Calculated properties

HSE06 on r²SCAN geometries run on non-crystalline In-Ga oxide of metal composition In:Ga = 2:1, In atom (with a share of the trapped electrons; neighbours O at 2.13, 2.16, 2.19, 2.35 and 2.37 Å; nearest metal In at 3.14 Å; 1.92 Å from the defect) at an O vacancy (charge 0; the missing O was bonded to 4 In; nearest metals In at 1.7 Å, In at 1.9 Å, In at 2.3 Å, In at 2.4 Å and Ga at 3.5 Å) (remark: such values missed their lab check, which had only other elements; a learned potential made the glass; it may ionize in a larger cell) finished: ¹¹⁵In C_Q = 234 MHz, electric field gradient asymmetry parameter = 0.57
binary-encounter-Bethe (BEB) theory on Hartree-Fock orbitals with an ωB97M-V threshold run on gaseous WCl5(NHtBu), name: (tert-butylamido)pentachlorotungsten (remark: not checked against measurements) finished: electron-impact ionisation rate coefficient for Maxwellian electrons at kT = 2 eV = 4.3e-16 m³/s, electron-impact ionisation rate coefficient for Maxwellian electrons at kT = 3 eV = 4.3e-15 m³/s, electron-impact ionisation rate coefficient for Maxwellian electrons at kT = 5 eV = 3.4e-14 m³/s, electron-impact ionisation rate coefficient for Maxwellian electrons at kT = 10 eV = 2e-13 m³/s
r²SCAN molecular dynamics run on uncovered HfN(100) substrate, recoil ejection of Hf from the surface, PKA: Hf with 5 Hf–N bonds to the surface, depth from topmost atom: 0.14 Å, E_PKA = 10.5 eV, direction: outward normal, cell: 0.82 nm², temperature: 0 K, one trajectory finished: height gained by the hafnium atom after 178.86 fs = 3.53 Å, height gained by the hafnium atom after 226.57 fs = 4.02 Å
LAK on r²SCAN geometries run on amorphous In-Ga-Zn oxide (In:Ga:Zn = 2:1:3), In atom (bonded to 5 O and 1 H; to 6 O without the defect; 2.00 Å from the defect) at an O vacancy holding one H (charge -1; as H on metal; the missing O was bonded to 2 In and 2 Zn; nearest metals In at 2.2 Å, In at 2.3 Å, Zn at 2.4 Å, Ga at 2.9 Å and Zn at 3.0 Å) (remark: such values missed their lab check, which had only other elements; a learned potential made the glass; it may ionize in a larger cell; metals trap two of the electrons, and in HSE06 such forms are almost never as stable as charge +1) finished: ¹¹⁵In C_Q = -167 MHz
DD-RSH-CAM run on rutile MgF2 (P4_2/mnm), Br(F) defect finished: shortest Br–Mg bond length, q = +1 = 2.41 Å, Br displacement from the ideal lattice site, charge state +1 = 0.12 Å, shortest Br–Mg bond length, q = 0 = 2.33 Å, Br displacement from the ideal lattice site, charge state 0 = 0.12 Å
rev-vdW-DF2 with HSE06 band edges run on rhombohedral Bi2Se3 (R-3m), Au on Bi's site, with the pure elements as reservoirs (remark: not checked against measurements) finished: defect formation energy at mid-gap = 1.87 eV, most stable charge state with the Fermi level at midgap = -2 e
rev-vdW-DF2 run on CH2CH2I on MeCp-covered Ru(0001) (MeCp coverage 1.9 nm⁻²), 1.59 nm² of surface per periodic cell (remark: an adsorbed state may be short-lived) finished: shortest C-Ru distance (adsorbate C, surface Ru) = 2.18 Å, shortest I-Ru distance (adsorbate I, surface Ru) = 2.65 Å, length of the longest C-H bond within the adsorbed species = 1.11 Å, intramolecular C–C bond length of the adsorbed species = 1.49 Å, r(C–I) within the adsorbate = 2.28 Å
r²SCAN+rVV10 run on Q³ α-cristobalite SiO2(101) surface (4.9 SiOH nm⁻²), band of the bend of CH bonded to two C and Ir (mixed with the twist of CH2 bonded to two C; the 3rd highest in wavenumber of 8 such; one mode per cell) at the reacting site after the step O-H* + Ir(EtCp)(cod) → O-Ir(cod)* + EtCpH (cod = 1,5-cyclooctadiene), cell covering 1.6 square nanometres (remark: not checked against measurements; the product may have lower forms) finished: IR band intensity per simulation cell (electric field along the surface normal) = 2.4 km/mol
LAK on r²SCAN geometries run on amorphous In-Zn oxide (In:Zn = 1:1), O atom (bonded to 2 In and 2 Zn; to 1 In and 2 Zn without the defect; 3.47 Å from the defect) at an O vacancy (charge +2; the missing O was bonded to 2 In and 2 Zn; nearest metals In at 2.2 Å, Zn at 2.3 Å, Zn at 2.5 Å, In at 2.7 Å and Zn at 2.9 Å) (remark: such values missed their lab check; a learned potential made the glass; includes a lasting rearrangement of the glass) finished: ¹⁷O C_Q = -0.90 MHz
r²SCAN on HSE06 geometries run on h-BN (P63/mmc), C on B's site next to C on B's site, at the measured lattice, charge +1, spin 1/2, about C2v symmetry, nucleus: C with 3 N at 1.39 Å, part of the defect and with the most spin, mean of 2 alike finished: spin density integrated over the atom's Voronoi cell = 0.335 electrons
HSE06 run on β-Ga2O3, Ca(Ga)–C(O) pair, charge 0, spin 1/2, on the O site with 3 Ga at a mean 1.91 Å and the Ga site with 6 O at a mean 2.00 Å, about C1 symmetry, nucleus: O with 1 C at 1.42 Å and 2 Ga at 1.91 to 2.18 Å, 1.42 Å from the atom with the most spin finished: ¹⁷O HFC principal value Aii (lowest in magnitude) = 5.20 MHz, ¹⁷O principal hyperfine coupling constant (middle by magnitude) = 6.96 MHz, principal component of A(¹⁷O) with the largest absolute value = -64.5 MHz, core spin-polarisation contribution to A_iso(¹⁷O) = 18.7 MHz
LAK on r²SCAN geometries run on α-Ga2O3 (R-3c) with Hf on 6.25% of the Ga sites (2.6×10²¹ cm⁻³), periodic array of neutral dopants, at the undoped r2SCAN lattice, no spin-orbit coupling (remark: the same calculation in HSE06 missed its lab check) finished: calculated band gap change of the undoped host at the same electron concentration in a jellium background = -0.030 eV, optical effective mass m*_opt of the dopant-free host with as many extra electrons and a uniform neutralizing background = 0.532 m_0, unscreened free-carrier plasma energy of the undoped crystal with as many electrons and a uniform neutralising background = 2.59 eV
r²SCAN+rVV10 run on monoclinic HfO2(001) bearing 7.6 bridging OH per nm² (hydroxylated), reaction O-H* + O-Mg(C5H5)* → (O)2Mg* + CpH (later ligand exchange; following O-H* + MgCp2 → O-Mg(C5H5)* + CpH; the grafted Mg is bonded to two O and one OH of the surface), calculated in a cell of 1.06 square nanometers (remark: this method missed its lab check on barriers; the path ends above the lowest product, and the step's own rise may be far lower) finished: overall barrier Eb (biggest climb from any state to a downstream state, up to and including desorption) = 2.50 eV
r²SCAN run on non-crystalline In-Ga oxide of metal composition In:Ga = 3:1, In atom (bonded to 6 O; 3.04 Å from the defect) at interstitial H (charge +1; as a hydroxyl; nearest metals Ga at 2.5 Å, In at 2.6 Å, In at 2.9 Å, In at 3.0 Å and In at 3.1 Å) (remark: not checked against measurements; a learned potential made the glass; without the cell's charged background, about 0.2 eV higher per unit of positive charge; with the core hole its sign may differ) finished: In 1s binding energy shift without final-state effects, relative to the In average in the defect-free film = 0.29 eV, defect-induced initial-state shift in the In 1s binding energy of the same atom = 0.37 eV
ωB97X-D3(BJ) run on gas-phase reaction HfCp2Cl2 + cyclo[CH2SiH2CH2SiH2] → Hf(CH2SiH2CH2SiH2(cyclo[CHCHCHCHCH]))CpCl2, second reactant: a molecular model of a carbosilane ring of two Si; surface modeled: a low-k organosilicate (remark: another of the model's groups binds in the highest saddle, which may lie too low) finished: entropy of activation at 298 K and 1 bar (singlet pathway, from separated reactants) = -200.9 J/(mol K), zero-point vibrational energy contribution to the enthalpy of activation from separated reactants along the singlet path = 5.7 kJ/mol
RPBE//r²SCAN+rVV10 run on biaxially strained (−3.0%) clean Si(001)-(2×1), reaction Ga (second layer) + Si (top layer) → Ga (top layer) + Si (second layer) (direct exchange between the top two layers; the two bonded atoms swap places directly, with no adatom or vacancy to help), cell cross-section 2.22 nm² parallel to the surface (remark: not checked against measurements; the reference surface relaxed to a lower form) finished: activation energy = 0.65 eV
PBEsol ΔSCF on r²SCAN+rVV10 geometries run on hydroxylated (0001) slab of hexagonal La2O3 (OH coverage: 10.0 nm⁻²), C atom (bonded to H, N and C; one of 2 alike) of intact adsorbed pyridine, adsorbate coverage of 0.83 per nm² (remark: its lab check passed, but had no case like this; one of several forms of this termination; the surface is metastable, as it has a lower form; a little less sure, as it converged slowly) finished: BE(C 1s) relative to E_vac of the surface prior to adsorption (single-line experimental calibration) = 290.20 eV
RPBE on rescaled rev-vdW-DF2 geometries run on H in place of one Ni atom in the top plane of the Ni-terminated δ-Ni2Si(100) surface, axes b < a < c, H sits at the side of the vacancy, whose formation is included (remark: the same calculation in rev-vdW-DF2 missed its lab check on pure metals) finished: E_segr from a like site at 4.4 Å depth to this site (negative if exothermic) = -1.39 eV
ωB97M-V/SMD//B3LYP-D4 run on acid hydrolysis of the In–N bond in the InN cluster model In(NH2)2(NH3)-NHIn(NH2)2(NH3) by aqueous H3O⁺, 1 M etchant, +3 explicit H2O, hydrolytic cleavage (remark: this method missed its lab check; the change with temperature is unreliable; the metal has fewer neighbors than in many solids, so may react far more easily than its film; the metal may hold too few waters; ωB97M-V's barriers on metals are below measured ones; forms with a further bridge, which can be much lower, were left out) finished: Δ‡G at 80 °C (greatest increase from the reactants or any preceding local minimum) = 79.1 kJ/mol, lg(k/s⁻¹) per bond from Eyring theory at 80 °C and c(etchant) = 1 mol/L = 1.2, Δ‡G at 160 °C (greatest increase from the reactants or any preceding local minimum) = 80.9 kJ/mol, lg(k/s⁻¹) per bond from Eyring theory at 160 °C and c(etchant) = 1 mol/L = 3.2
r²SCAN+rVV10 run on antipolar orthorhombic (Pbca) HfO2 with Y on 12.5% of the cation sites and compensating vacancies on 3.12% of the O sites, clamped to the polar phase's (111) plane at 0% biaxial strain, in its own lowest orientation, one quasi-random Hf28Y4O62 cell finished: mean Y charge state from Bader partitioning, positive for electron loss = 2.25 e, mean Hf charge state from Bader partitioning, positive for electron loss = 2.72 e, mean O charge state from Bader partitioning, positive for electron loss = -1.37 e
rev-vdW-DF2 with HSE06 band edges run on ordered Ga0.25Al0.75P (P-43m), Sr(Ga) defect, ordered compound, μi set to the pure elements (remark: not converged with the cell's size; not checked against measurements) finished: defect formation energy at mid-gap = 1.31 eV, most stable charge state with the Fermi level at midgap = -1 e
RPBE run on 6-atom magnesium cluster on the (110) surface of tantalum, lowest-energy structure found, unreacted with the surface (remark: the same calculation in r2SCAN+rVV10 missed its lab check; a larger cell may hold a lower, longer shape) finished: average adatom–adatom binding energy per atom of the cluster, isolated-adatom reference (positive = attractive) = 0.00 eV, single-atom removal energy, referenced to an isolated adatom on the surface = 0.02 eV, formation energy per metal atom (reference: bulk metal) = -0.38 eV, cohesive energy per atom of the adsorbed cluster, including its bonding to the surface, vs. free atoms (positive = bound) = 1.72 eV, ΔE of fission into supported clusters of size 4 and 2 = 0.10 eV, ΔE of fission into supported clusters of size 3 and 3 = 0.15 eV
r²SCAN ΔSCF run on monoclinic ZrO2 (P2_1/c), Rh(Zr) defect, charge -3, atom: Rh with 4 O at 1.99 to 2.09 Å and 1 Zr at 2.72 Å, part of the defect (remark: such values missed their lab check, which had only other elements) finished: Rh 3d binding energy minus that of rhodium substituting for zirconium in charge state -1 = -3.06 eV, initial-state component of the Rh 3d XPS chemical shift, referenced to rhodium substituting for zirconium in the -1 charge state = -2.78 eV, final-state contribution to the Rh 3d core-level shift relative to Rh on the Zr site in charge state -1 = -0.28 eV
CCSD(T)//ωB97X-D3(BJ) run on gas-phase dissociation Mg(NH2)(OtBu) → Mg(NH2) + OtBu (remark: not checked against measurements) finished: BDE(0 K) = 4.35 eV
a mean-field microkinetic model on RPBE//rev-vdW-DF2 (worse than guessing on published processes) run on Ni(111) surface under thermal ALD of Ni with NiCl2, O2 and H2 supplied in turn, doses: 10 Pa for 2 s then 100 Pa for 10 s then 100 Pa for 10 s, with 5 s purges (remark: this model missed its lab check; growth may be false or begin too cold, as the functionals may put it too far downhill; self-limited growth) finished: net GPC (Ni, 100 °C) = 0.62 atoms/nm², net GPC (Ni, 200 °C) = 3.1 atoms/nm², net GPC (Ni, 300 °C) = 2.4 atoms/nm², net GPC (Ni, 400 °C) = 1.8 atoms/nm²
RPBE on r²SCAN geometries run on MoP (P-6m2), K solute, rich limits from the elemental reference phases or the onset of spontaneous vacancy formation, neglecting secondary compound phases (remark: the same calculation in r2SCAN missed its lab check; this route is in doubt) finished: equilibrium activation energy Q for diffusion via Mo vacancies in the Mo-rich limit, measured from its lowest-energy site = 5.36 eV, equilibrium activation energy Q for diffusion via Mo vacancies in the P-rich limit, measured from its lowest-energy site = 4.10 eV
r²SCAN on r²SCAN+rVV10 geometries run on clean (110) surface of molybdenum, surface Mo atom (bonded to 10 Mo, and to Si of the adsorbate; 0.1 Å above the adsorbate-free surface's top heavy atom) beside intact adsorbed SiH3, adsorbate coverage of 0.89 per nm² (remark: at best metastable, as a reacted form is lower) finished: ground-state Bader charge of Mo = 0.08 e, Bader atomic charge q(Mo) in the core-hole final state, hole charge counted = -0.39 e
LAK on r²SCAN geometries run on non-crystalline In-Ga oxide of metal composition In:Ga = 1:1, O atom (bonded to 3 In and 1 Ga; to 2 In and 1 Ga without the defect; 3.29 Å from the defect) at interstitial H (charge +1; as a hydroxyl; nearest metals Ga at 2.3 Å, Ga at 2.5 Å, In at 2.7 Å, In at 2.8 Å and Ga at 3.3 Å) (remark: such values missed their lab check; a learned potential made the glass; includes a lasting rearrangement of the glass) finished: ¹⁷O C_Q = 1.88 MHz
r²SCAN+rVV10 run on Al,P co-doped antipolar orthorhombic Pbca HfO2 with 3.12% Al and 3.12% P on the cation sites, stress-free, Hf30AlPO64 SQS supercell, one configuration (remark: not checked against measurements) finished: shortest pseudocubic lattice parameter = 4.986 Å, bpc (apc ≤ bpc ≤ cpc) = 5.051 Å, largest pseudocubic lattice parameter = 5.212 Å
binary-encounter-Bethe (BEB) theory on G0W0 levels//ωB97X-D3(BJ) run on gaseous Si(tBu)Cl3, name: (tert-butyl)trichlorosilane (remark: not checked against measurements) finished: electron-impact ionisation rate coefficient for Maxwellian electrons at kT = 2 eV = 3.6e-16 m³/s, electron-impact ionisation rate coefficient for Maxwellian electrons at kT = 3 eV = 3.7e-15 m³/s, electron-impact ionisation rate coefficient for Maxwellian electrons at kT = 5 eV = 2.9e-14 m³/s, electron-impact ionisation rate coefficient for Maxwellian electrons at kT = 10 eV = 1.6e-13 m³/s
TASK on r²SCAN geometries run on GaAlAs2 (P-4m2) with Si on 3.12% of the Ga sites (3.4×10²⁰ cm⁻³), ordered alloy, periodic array of neutral dopants, at the undoped r2SCAN lattice, no spin-orbit coupling (remark: the same calculation in HSE06 missed its lab check) finished: optical effective mass of the undoped host in the rigid-band approximation at the same electron concentration = 0.281 m_0, unscreened free-carrier plasma energy from rigid filling of the undoped host's conduction bands to the same electron concentration = 1.30 eV
HISS run on β-Si3N4, C(Si)–B(Si) pair, spin-polarized, total moment 2 μB at charge state +1 and 1 μB at charge state 0, not the lowest-energy structure but a metastable one at charge state +1 finished: ΔQ in the one-dimensional configuration coordinate diagram (+1/0) = 1.41 amu^½ Å, max. atomic displacement, +1/0 = 0.20 Å